First-principles data

We ran r2SCAN on Na$_{3}$Cu$_{4}$O$_{8}$ (#2) and found that its O p contribution to the DOS at the Fermi level is 70 %.
When K$_{2}$Cu$_{3}$O$_{6}$ (#12) is calculated with r2SCAN, the O p contribution to the DOS at the Fermi level is 72 %.